DFT results

compound, case, method, remark, result
SiMe3(NHSiMe3) adsorbed on amorphous Si3N4 with 4.3 NH2 and 4.3 NH per nm², "coverage 0.86 per nm², intact", r²SCAN+rVV10, "not checked against measurements; one small patch, and a learned potential made the glass; the surface is metastable, as it has a lower form", adsorption energy (negative if bound) -0.82 eV
H2 adsorbed on the mixed aluminum/nickel-terminated (110) face of NiAl already covered with 8.5 CH3 species per square nanometer, 0.94 nm² cell, RPBE//rev-vdW-DF2, the same calculation in rev-vdW-DF2 missed its lab check on clean surfaces, adsorption energy (negative if bound) 0.01 eV; change in adsorption energy from the clean surface (positive if weaker) 0.00 eV
"AlMe3 adsorbed on Ge(100)-(2×1), with one OH and one H on each dimer, and every OH on the same side of the row", "coverage 0.78 per nm², intact", r²SCAN+rVV10, "not checked against measurements; counts from the monomer, though the vapour can be largely dimers; at best metastable, as a reacted form is lower in r2SCAN+rVV10", adsorption energy (negative if bound) -1.53 eV
"Zr(NMe2)4 adsorbed on hydroxylated monoclinic ZrO2(-111), with 4.5 bridging OH per nm²", "coverage 0.75 per nm², intact", ωB97M-V//r²SCAN+rVV10, not checked against measurements; a bond of the surface opens, adsorption energy (negative if bound) -3.32 eV
H2O adsorbed on Si-terminated PtSi(011) (axes b < a < c), -, optB88-vdW//rev-vdW-DF2, the same calculation in rev-vdW-DF2 missed its lab check, adsorption energy (negative if bound) -0.50 eV
ZrCp(NMe2)3 adsorbed on α-cristobalite SiO2(101) with 4.9 single silanols per nm², "coverage 0.61 per nm², intact", rev-vdW-DF2//r²SCAN+rVV10, "the same calculation in r2SCAN+rVV10 missed its lab check; at best metastable, as a reacted form is lower in r2SCAN+rVV10", adsorption energy (negative if bound) -1.01 eV
O-precovered Mo(110) (10.7 O per nm²) with adsorbed HCOOH, 1.12 nm² cell, RPBE//rev-vdW-DF2, the same calculation in rev-vdW-DF2 missed its lab check on clean surfaces; the layer rearranges into a lower form than its reference, adsorption energy (negative if bound) -0.15 eV; change in adsorption energy from the clean surface (positive if weaker) 0.52 eV
adsorbed OH on fluorinated monoclinic-phase HfO2(001) with a bridging F density of 7.6 nm⁻², "coverage 0.95 per nm², intact", HSE06-D3//r²SCAN+rVV10, "not checked against measurements; one of several forms of this termination; the surface is metastable, as it has a lower form", adsorption energy (negative if bound) -1.11 eV
"Ti(OMe)4 adsorbed on bare Si(100), with buckled dimers (p(2×2))", "coverage 0.85 per nm², intact", ωB97M-V//r²SCAN+rVV10, "the same calculation in r2SCAN+rVV10 missed its lab check; counts from the monomer, though the vapour can be largely dimers", adsorption energy (negative if bound) -2.90 eV
cyclo[CH2CH2CH2CH2CH2CH2] adsorbed on Ni(111), -, RPBE//rev-vdW-DF2, the same calculation in rev-vdW-DF2 missed its lab check, adsorption energy (negative if bound) 0.37 eV; formation energy (against CH4(g) and H2(g)) 5.08 eV
HBr on the bare copper (111) surface, "coverage 1.14 per nm², intact", rev-vdW-DF2, "the same calculation in r2SCAN+rVV10 missed its lab check; at best metastable, as a reacted form is lower in r2SCAN+rVV10", adsorption energy (negative if bound) -0.24 eV
further I atom added to Ru(0001) with an existing I coverage of 5.9 atoms nm⁻², 1.02 nm² cell, RPBE//rev-vdW-DF2, the same calculation in rev-vdW-DF2 missed its lab check on clean surfaces, adsorption energy (negative if bound) -1.71 eV; change in adsorption energy from the clean surface (positive if weaker) 1.26 eV
"NF3 on clean NiSi(010) (Pnma setting, b the shortest axis)", "coverage 0.89 per nm², intact", rev-vdW-DF2, "not checked against measurements; may include a relaxation of the slab itself; the thin slab distorts; the surface is metastable, as it has a lower form; at best metastable, as a reacted form is lower in r2SCAN+rVV10", adsorption energy (negative if bound) -0.29 eV
BF3 on bare TiO2 anatase (101), "coverage 0.86 per nm², intact", rev-vdW-DF2//r²SCAN+rVV10, not checked against measurements, adsorption energy (negative if bound) -0.91 eV
SiH3N(CH3)2 adsorbed on Si-terminated CoSi2(111) precovered with 16.1 Si per nm², 1.12 nm² cell, RPBE//rev-vdW-DF2, the same calculation in rev-vdW-DF2 missed its lab check on clean surfaces, adsorption energy (negative if bound) 0.38 eV; change in adsorption energy from the clean surface (positive if weaker) 0.31 eV
O3 adsorbate on Rh(111) precovered with acetylacetonate (acac) at an areal density of 1.3 nm⁻², "1.57 nm² cell, acac: acetylacetonate", optB88-vdW//rev-vdW-DF2, "the same calculation in rev-vdW-DF2 missed its lab check on clean surfaces; an adsorbed state may be short-lived; only a state on top of the layer, and a chemisorbed one may have been missed; it may split as it lands", adsorption energy (negative if bound) -0.62 eV
SiF2 adsorbate on (021)-oriented C49 TiSi2 terminated by its Si plane (lattice constants a < c < b), -, r²SCAN+rVV10//rev-vdW-DF2, the same calculation in rev-vdW-DF2 missed its lab check, "adsorption energy (negative if bound) -2.39 eV; formation energy (against HF(g), SiH4(g) and H2(g)) -3.25 eV"
C2H4 adsorbed on amorphous Al2O3 with 7.2 F per nm², "coverage 0.90 per nm², intact", rev-vdW-DF2//r²SCAN+rVV10, "not checked against measurements; one small patch, and a learned potential made the glass; the surface is metastable, as it has a lower form", adsorption energy (negative if bound) -0.67 eV
SiCl2I2 adsorbed on Co/Si-terminated CoSi(100), -, rev-vdW-DF2, "this method missed its lab check; an adsorbed state has a lower form, perhaps behind a barrier", "adsorption energy (negative if bound) -1.45 eV; formation energy (against HCl(g), SiH4(g), HI(g) and H2(g)) -4.32 eV"
AlH(CH3)Cl adspecies on the Al termination of CuAl2(001) (theta phase), -, r²SCAN+rVV10//rev-vdW-DF2, the same calculation in rev-vdW-DF2 missed its lab check, "adsorption energy (negative if bound) -1.95 eV; formation energy (against Al(s), CH4(g), HCl(g) and H2(g)) -1.89 eV"
BCl3 adsorbed on a bare GaN(10-10) slab, "coverage 1.01 per nm², intact", ωB97M-V//r²SCAN+rVV10, "not checked against measurements; at best metastable, as a reacted form is lower in r2SCAN+rVV10", adsorption energy (negative if bound) -0.71 eV
"SiMe3Cl adsorbed on diamond(100)-(2×1), with one H on each dimer atom", "coverage 0.99 per nm², intact", r²SCAN+rVV10, not checked against measurements, adsorption energy (negative if bound) -0.36 eV
AsH3 on the TiN(111) surface with a full monolayer of O substituting for the next N layer, "coverage 1.08 per nm², intact", r²SCAN+rVV10, not checked against measurements; an idealized termination, adsorption energy (negative if bound) -0.21 eV
ZrCl4 adsorption complex on an isolated two-dimensional MoS2 single layer, "coverage 0.72 per nm², intact", rev-vdW-DF2//r²SCAN+rVV10, not checked against measurements, adsorption energy (negative if bound) -0.42 eV